{"formula": "cubic AgCuSn", "sg": "F-43m", "xc": "GGA-PBEsol", "density of states N(E) averaged over approximately EF ± 0.4 eV [states/eV per atom]": 0.362}
{"formula": "titanite-type CaAlSiO4F", "case": "In atom occupying a Si lattice site, substituted fraction x = 1/4", "xc": "GGA-PBEsol", "net spin magnetic moment per cell [μB]": 1, "highest spin moment of any atom [μB]": 0.244}
{"formula": "YScIrZn", "case": "(110) slab, ≈10 Å thick, Sc → Zr substitution at the outermost Sc sites", "xc": "HSE", "workfunction [eV]": 3.5}
{"formula": "hexagonal Sc3Rh2In4", "sg": "P-6", "case": "Ga atom occupying an In lattice site (12-fold site), substituted fraction x = 1/12", "xc": "GGA-PBEsol", "substitution energy E_sub [eV]": -0.3}